DFT results

The reaction Si2H6(g) + H* → Si2H5* + H2(g) (exchange with a surface group; the molecule's Si atom gives one of its own H atoms to the leaving group, and takes the surface's) at a surface Ge atom on H-passivated Ge(110) (1.36 nm² cell) was studied in transition-state theory on r2SCAN+rVV10 (remark: not checked against measurements), where its lg(r/s⁻¹) per free surface site, gas → TS, 1 Torr, 300 °C equals -12.8, its lg(r/s⁻¹) per free surface site, gas → TS, 1 Torr, 400 °C equals -10.3, its lg(r/s⁻¹) per free surface site, gas → TS, 1 Torr, 500 °C equals -8.4, its log₁₀ of the first-order rate constant for reaction from the adsorbed state, in s⁻¹, at 300 °C equals -4.6 and its log₁₀ of the first-order rate constant for reaction from the adsorbed state, in s⁻¹, at 400 °C equals -1.9.
The etch step HCl(g) → Cl (on 1 Pt) + H (on 1 O) (HCl splitting its H-Cl bond, starting over Pt and O) on Pt(111), with a quarter layer of O in fcc hollows (2×2) (1.07 nm² cell) was studied in transition-state theory on rev-vdW-DF2//r2SCAN+rVV10 (remark: not checked against measurements; its electronic state is in doubt), where its log10 of the pseudo-first-order rate constant in s⁻¹ per free site, from the gas at 1 Torr and 600 °C equals 4.3.
Within transition-state theory on r2SCAN+rVV10, the etch step (*Si)(*SiH)2SiH + NF2(g) → (*Si)(*SiH)2Si• + NHF2(g) (NF2• taking H) on H-terminated Si(110) (one H per surface Si atom) (1.25 nm² cell) (remark: this method missed its lab check on barriers; semilocal DFT tends to lower or remove radicals' barriers) is found to have a common logarithm of the rate in s⁻¹ per empty site for crossing the barrier from the gas at 1 Torr and 25 °C of -2.1, a common logarithm of the rate in s⁻¹ per empty site for crossing the barrier from the gas at 1 Torr and 250 °C of 0.0, a common logarithm of the rate in s⁻¹ per empty site for crossing the barrier from the gas at 1 Torr and 600 °C of 1.2 and a base-10 logarithm of the first-order rate constant in s⁻¹ for reaction of the adsorbed reactant at 25 °C of 5.9.
The reaction Sn-O-H* + TiCl4 → Sn-O-TiCl3* + HCl (next cycle's ligand exchange; following O-H* + SnCl4 → O-SnCl3* + HCl and then O-SnCl3* + H2O → O-SnCl2(OH)* + HCl and then O-SnCl2(OH)* + H2O → O-SnCl(OH)2* + HCl and then O-SnCl(OH)2* + H2O → O-Sn(OH)3* + HCl; the grafted Sn is bonded to one O and one OH of the surface) on (101) face of α-cristobalite (SiO$_2$) bearing 4.9 single silanols (≡Si–OH) per square nanometre (1.63 nm² cell) was studied in transition-state theory on RPBE//r2SCAN+rVV10 (remark: r2SCAN+rVV10 missed its lab check on barriers; a lower path may exist; the starting surface has a lower form), where its log_10 r for barrier crossing from the gas phase (r in s⁻¹ per unoccupied site, p = 1 Torr, T = 300 °C) equals -3.9, its log_10 r for barrier crossing from the gas phase (r in s⁻¹ per unoccupied site, p = 1 Torr, T = 400 °C) equals -3.2, its log10 of the first-order rate constant in s⁻¹ for barrier crossing from the adsorbed state at 100 °C equals 4.4, its log10 of the first-order rate constant in s⁻¹ for barrier crossing from the adsorbed state at 200 °C equals 6.2, its log10 of the first-order rate constant in s⁻¹ for barrier crossing from the adsorbed state at 300 °C equals 7.4 and its log10 of the first-order rate constant in s⁻¹ for barrier crossing from the adsorbed state at 400 °C equals 8.2.
The reaction Al-N-H* + Si2Cl6 → Al-N-Si(SiCl3)Cl2* + HCl (next cycle's ligand exchange; following N-H* + AlMe3 → N-AlMe2* + CH4 and then N-AlMe2* + NH3 → N-AlMe(NH2)* + CH4 and then N-AlMe(NH2)* + NH3 → N-Al(NH2)2* + CH4; the grafted Al is bonded to one N and two NH2 of the surface; SiCl3 = trichlorosilyl) on β-phase Si$_3$N$_4$(0001) at coverages of 6.0 NH$_2$ nm⁻² and 6.0 NH nm⁻² (1.50 nm² cell) was studied in transition-state theory on RPBE//r2SCAN+rVV10 (remark: r2SCAN+rVV10 missed its lab check on barriers; a higher saddle may lie on the way), where its log_10 r for barrier crossing from the gas phase (r in s⁻¹ per unoccupied site, p = 1 Torr, T = 300 °C) equals -4.2, its log_10 r for barrier crossing from the gas phase (r in s⁻¹ per unoccupied site, p = 1 Torr, T = 400 °C) equals -3.5, its log10 of the first-order rate constant in s⁻¹ for barrier crossing from the adsorbed state at 100 °C equals 3.5, its log10 of the first-order rate constant in s⁻¹ for barrier crossing from the adsorbed state at 200 °C equals 5.7, its log10 of the first-order rate constant in s⁻¹ for barrier crossing from the adsorbed state at 300 °C equals 7.2 and its log10 of the first-order rate constant in s⁻¹ for barrier crossing from the adsorbed state at 400 °C equals 8.2.
The ligand transfer F* + GeCl4 → Cl* + GeFCl3, which hands Cl to a top Hf atom (originally bonded to 5 F and 1 O) on amorphous HfO$_2$ with 6.7 F/nm² (1.19 nm² cell) was studied in transition-state theory on RPBE//r2SCAN+rVV10 (remark: r2SCAN+rVV10 missed its lab check on barriers; one patch of a glass that a learned potential made; the barrier may be largely the molecule's release from another site; the surface is metastable, as it has a lower form), where its log10 of the pseudo-first-order rate constant in s⁻¹ per free site, from the gas at 1 Torr and 150 °C equals -11.8, its log10 of the pseudo-first-order rate constant in s⁻¹ per free site, from the gas at 1 Torr and 250 °C equals -9.5 and its log10 of the pseudo-first-order rate constant in s⁻¹ per free site, from the gas at 1 Torr and 350 °C equals -7.9.
Within transition-state theory on HSE06-D3(BJ)//r2SCAN+rVV10, the reaction Sb(CH3)3(g) → Sb(CH3)2* + CH3* (dissociative adsorption; Sb(CH3)2 goes to the Ga atom and CH3 to the As atom) at the two atoms of one dimer (bare Ga and bare As) on clean GaAs(001)-c(4×4)α (the dimer is the middle one of its block, 1.28 nm² cell) (remark: r2SCAN+rVV10 missed its lab check on barriers; a lower path may exist) is found to have a lg(r/s⁻¹) per free surface site, gas → TS, 1 Torr, 400 °C of -4.9, a lg(r/s⁻¹) per free surface site, gas → TS, 1 Torr, 550 °C of -3.3, a lg(r/s⁻¹) per free surface site, gas → TS, 1 Torr, 700 °C of -2.1, a log₁₀ of the first-order rate constant for reaction from the adsorbed state, in s⁻¹, at 400 °C of -3.4, a log₁₀ of the first-order rate constant for reaction from the adsorbed state, in s⁻¹, at 550 °C of 0.0 and a log₁₀ of the first-order rate constant for reaction from the adsorbed state, in s⁻¹, at 700 °C of 2.4.
The ligand transfer F* + NbCl5 → Cl* + NbFCl4, which hands Cl to a top Al atom (originally bonded to 4 F and 2 O) on amorphous-phase AlOF (1.39 nm² cell) was studied in transition-state theory on r2SCAN+rVV10 (remark: this method missed its lab check on barriers; a higher saddle may lie on the way; a lower path may exist; one site of one small amorphous model; the barrier may be largely the molecule's release from another site; the products lie above the transition state; the starting site has a lower form), where its log10 of the pseudo-first-order rate constant in s⁻¹ per free site, from the gas at 1 Torr and 350 °C equals 1.2, its log10 of the first-order rate constant in s⁻¹ for reaction of the adsorbed reactant at 150 °C equals -3.6, its log10 of the first-order rate constant in s⁻¹ for reaction of the adsorbed reactant at 250 °C equals -0.5 and its log10 of the first-order rate constant in s⁻¹ for reaction of the adsorbed reactant at 350 °C equals 1.5.
The reaction H(g) + CH3* → CH2* + H2(g) (abstraction by a radical) at a surface C atom on otherwise H-covered diamond(110) (a neighbouring C bears H, 1.07 nm² cell) was studied in transition-state theory on HSE06-D3(BJ)//r2SCAN+rVV10 (remark: r2SCAN+rVV10 missed its lab check on barriers), where its lg(r/s⁻¹) per free surface site, gas → TS, 1 Torr, 700 °C equals 4.3, its lg(r/s⁻¹) per free surface site, gas → TS, 1 Torr, 900 °C equals 4.4 and its lg(r/s⁻¹) per free surface site, gas → TS, 1 Torr, 1100 °C equals 4.4.
The reaction HCl(g) → Cl* + H* (dissociative adsorption; Cl goes to the In adatom and H to the In rest atom) at an adatom and the nearest rest atom (bare In and bare In) on clean InN(0001)-2×2 with In adatoms (1.30 nm² cell) was studied in transition-state theory on HSE06-D3(BJ)//r2SCAN+rVV10 (remark: r2SCAN+rVV10 missed its lab check on barriers; a barrierless path may exist; the path was followed in a higher electronic state), where its lg(r/s⁻¹) per free surface site, gas → TS, 1 Torr, 400 °C equals 3.4, its lg(r/s⁻¹) per free surface site, gas → TS, 1 Torr, 550 °C equals 3.4 and its lg(r/s⁻¹) per free surface site, gas → TS, 1 Torr, 700 °C equals 3.4.
Within transition-state theory on RPBE//r2SCAN+rVV10, the etch step (*NH)(*O)SiF2 + HF(g) → (*NH)SiF3 + *OH (HF breaking the Si-O back bond, with a neighbouring group of the surface as the proton's relay; once the site has reacted with 1 HF) on amorphous Si$_2$N$_2$O surface with 1.7 NH$_2$/nm², 3.4 OH/nm² and 3.4 NH/nm² (at the Si that starts bonded to F at 1.58, F at 1.60, O at 1.62 and N at 1.68 Å, whose 1.62 Å bond breaks, 1.18 nm² cell) (remark: r2SCAN+rVV10 missed its lab check on barriers; a higher saddle may lie on the way; its edge-sharing tetrahedra may be unusually reactive; one patch of a glass that a learned potential made; one site of one small amorphous model; the surface is metastable, as it has a lower form) is found to have a common logarithm of the rate in s⁻¹ per empty site for crossing the barrier from the gas at 1 Torr and 250 °C of -5.2, a common logarithm of the rate in s⁻¹ per empty site for crossing the barrier from the gas at 1 Torr and 600 °C of -2.4, a base-10 logarithm of the first-order rate constant in s⁻¹ for reaction of the adsorbed reactant at 25 °C of -11.1, a base-10 logarithm of the first-order rate constant in s⁻¹ for reaction of the adsorbed reactant at 250 °C of -1.1 and a base-10 logarithm of the first-order rate constant in s⁻¹ for reaction of the adsorbed reactant at 600 °C of 4.1.